First-principles data

Crystal; Symmetry; Theory; Threshold energy for direct absorption of 1 per micrometer [eV]; Calculated absorption onset relative to the band gap [eV]; Threshold energy for direct absorption of 10 per micrometer [eV]; Direct absorption coefficient at 589 nm [per μm]; Ideal PCE at 0.5 μm absorber thickness (direct transitions only) [%]
YAcO2Se; P4mm; r2SCAN shifted to the HSE06 gap; 4.19; 0.16; 4.68; 0.00; 0.0
Gd6PuO12; R-3; r2SCAN shifted to the HSE06 gap; 3.28; 0.53; 4.17; 0.00; 2.4
Rb2Cd2InCl7; I4/mmm; r2SCAN+rVV10 shifted to the HSE06 gap; 4.51; 0.95; 5.32; 0.00; 0.0
Ca6N3Br2Cl; P-3m1; r2SCAN shifted to the HSE06 gap; 3.56; 0.02; 4.00; 0.00; 1.0
Na2ScPuO6; R-3; r2SCAN shifted to the HSE06 gap; 3.16; 0.08; 3.23; 0.00; 2.9
KCaSbCl6; P312; r2SCAN+rVV10 shifted to the HSE06 gap; 4.37; 0.00; 4.46; 0.00; 0.0
CsKBi2O4; C2; r2SCAN shifted to the HSE06 gap; 3.66; 0.47; 4.21; 0.00; 1.3
Rb2O2; Cmce; r2SCAN shifted to the HSE06 gap; 3.81; 0.16; 4.51; 0.00; 0.4
RbNaScF5; C2/c; r2SCAN shifted to the HSE06 gap; 8.96; 0.21; 9.13; 0.00; 0.0
Rb2CeCuF8; P-1; r2SCAN shifted to the HSE06 gap; 3.27; 0.13; 3.34; 0.00; 2.3
Cs2RbTl3Cl6; C2/m; r2SCAN+rVV10 shifted to the HSE06 gap; 4.78; 0.37; 5.22; 0.00; 0.0
Cs4Be3O5; C2/c; r2SCAN shifted to the HSE06 gap; 5.09; 0.33; 5.53; 0.00; 0.0